compound & space group & system & method & result & lab value \\
\hline
rhombohedral ordered Ge$_{0.5}$Sn$_{0.5}$N & R$\bar{3}$m & - & optB88-vdW & lowest optical phonon frequency at Γ (imaginary shown as negative) -160.5 cm^-1 & - \\
Y3Sc2Al3N8 & Cm & - & PET-OMAD-S (machine-learned potential) & lowest optical phonon frequency at Γ (imaginary shown as negative) 87.28 cm^-1 & - \\
tetragonal CuCoAl$_{2}$ & P4/mmm & +2.4% uniaxial deformation along [110], cell otherwise fixed & MACE-MPA-0 (machine-learned potential) & lowest optical phonon frequency at Γ (imaginary shown as negative) 115.3 cm^-1 & - \\
gray antimony (Sb) & - & +1% (0001) biaxial strain & MACE-MPA-0 (machine-learned potential) & lowest optical phonon frequency at Γ (imaginary shown as negative) 119.7 cm^-1 & - \\
VS2 & - & sheet & WC & lowest optical phonon frequency at Γ (imaginary shown as negative) 202.1 cm^-1 & - \\
MgInAlO4 & R3m & - & SevenNet-0 (machine-learned potential) & lowest optical phonon frequency at Γ (imaginary shown as negative) 111.4 cm^-1 & - \\
orthorhombic AuTlO & Cmme & - & PBEsol & lowest optical phonon frequency at Γ (imaginary shown as negative) -45.84 cm^-1 & - \\
Nb2VCN2 & I4mm & - & SevenNet-l3i5 (machine-learned potential) & lowest optical phonon frequency at Γ (imaginary shown as negative) 101.8 cm^-1 & - \\
hexagonal close-packed zirconium & - & +3% (10$\bar{1}$0) biaxial strain & EAM (force field) & lowest optical phonon frequency at Γ (imaginary shown as negative) 82.88 cm^-1 & - \\
orthorhombic indium monoselenide & Pnnm & constrained to the InS lattice & MACE-MPA-0 (machine-learned potential) & lowest optical phonon frequency at Γ (imaginary shown as negative) 28.76 cm^-1 & - \\
monoclinic ordered Mg$_{0.75}$Zn$_{0.25}$O & C2/m & - & MACE-MPA-0 (machine-learned potential) & lowest optical phonon frequency at Γ (imaginary shown as negative) 141.6 cm^-1 & - \\
half-Heusler PtHfGe & - & - & LDA & lowest optical phonon frequency at Γ (imaginary shown as negative) 177.1 cm^-1; average electronic part of the relative permittivity 16.83; directionally averaged long-wavelength refractive index 4.103; optical anisotropy Δn (n$_{e}$ − n$_{o}$) 0.000 & - \\
trigonal ordered Cd$_{0.5}$Hg$_{0.5}$Te & P3m1 & -2% (0001) biaxial strain & PET-OMat-S+D3(BJ) (machine-learned potential) & lowest optical phonon frequency at Γ (imaginary shown as negative) 18.05 cm^-1 & - \\
rhombohedral Al$_{4}$NiCu$_{3}$ & R3 & - & PET-OMat-S (machine-learned potential) & lowest optical phonon frequency at Γ (imaginary shown as negative) 99.74 cm^-1 & - \\
ordered W$_{0.5}$Mo$_{0.5}$S$_{2}$ & - & atomically thin sheet & r2SCAN & lowest optical phonon frequency at Γ (imaginary shown as negative) 145.9 cm^-1 & - \\
SiGeP2O & P21 & - & SevenNet-l3i5 (machine-learned potential) & lowest optical phonon frequency at Γ (imaginary shown as negative) 80.13 cm^-1 & - \\
trigonal ordered Mg$_{0.5}$Hg$_{0.5}$Se & P3m1 & -2.25% [1$\bar{1}$00] uniaxial strain & SevenNet-l3i5 (machine-learned potential) & lowest optical phonon frequency at Γ (imaginary shown as negative) 38.04 cm^-1 & - \\
cubic PbAu$_{2}$ & Fd$\bar{3}$m & +3.6% (110) biaxial strain & SevenNet-0 (machine-learned potential) & lowest optical phonon frequency at Γ (imaginary shown as negative) 10.63 cm^-1 & - \\
B2 NiAl & Pm-3m & +2.4% uniaxial strain along [001] & MACE-MPA-0 (machine-learned potential) & lowest optical phonon frequency at Γ (imaginary shown as negative) 270.6 cm^-1 & - \\
cubic zirconia & - & - & r2SCAN & lowest optical phonon frequency at Γ (imaginary shown as negative) 243.1 cm^-1; average electronic part of the relative permittivity 5.322; directionally averaged long-wavelength refractive index 2.307; optical anisotropy Δn (n$_{e}$ − n$_{o}$) 0.000 & electronic permittivity 4.8 (cubic), refractive index 2.1107 (cubic, at 1529.58 nm, 298 K, yttria-stabilised cubic zirconia); ZrO2 (baddeleyite, P21/c): size of the birefringence 0.07 (single crystal, at 589 nm) \\
SiGe & I-4m2 & - & LDA & lowest optical phonon frequency at Γ (imaginary shown as negative) 108.1 cm^-1 & - \\
In3AlNAs3 & P3m1 & - & PBE+D3 & lowest optical phonon frequency at Γ (imaginary shown as negative) 30.53 cm^-1 & - \\
delafossite AgLuO$_{2}$ & R$\bar{3}$m & +1.5% [11$\bar{2}$0] uniaxial strain & PET-OMat-S (machine-learned potential) & lowest optical phonon frequency at Γ (imaginary shown as negative) 73.98 cm^-1 & - \\
hcp Mg & P63/mmc & - & PBEsol & lowest optical phonon frequency at Γ (imaginary shown as negative) 127.6 cm^-1 & - \\